First-principles data

Task: estimate the r²SCAN+rVV10 result for an isolated slab with 8 metal-atom layers built from bulk ferroelectric Pca21 HfO₂ in the (101) orientation (polar axis c, at -3% biaxial strain, with 1 × (OH⁻ added on the positive face and H⁺ added on the negative face) per 34 Å² cell) (remark: not checked against measurements).
Answer: effective CN in cation plane 7, counted from the surface toward which the polarization points 6.4 and effective CN in cation plane 8, counted from the surface toward which the polarization points 5.2

Q: What does r²SCAN+rVV10 give for a substrate-free Hf₀.₅Zr₀.₅O₂ film 8 cation layers thick, cut parallel to the (100) plane of the tetragonal P42/nmc crystal (indexed on a 3.6 × 3.6 × 5.2 Å cell, Hf and Zr in alternate planes, 2×1 cell, bare) (remark: not checked against measurements; it may have no barrier to the lower form; only metastable)?
A: The ECoN in cation layer 7 (numbered from the side with the higher vacuum level) is 6.3 and the ECoN in cation layer 8 (numbered from the side with the higher vacuum level) is 5.5.

Task: estimate the r²SCAN+rVV10 result for an isolated slab with 8 metal-atom layers built from bulk ferroelectric Pca21 ZrO₂ in the (011) orientation (polar axis c, at +3% biaxial strain, bare, faces named by its polarization as cut) (remark: not checked against measurements; the film left that phase as it relaxed, and what it became depends on the search).
Answer: effective CN in cation plane 7, counted from the surface toward which the polarization points 6.1 and effective CN in cation plane 8, counted from the surface toward which the polarization points 5.3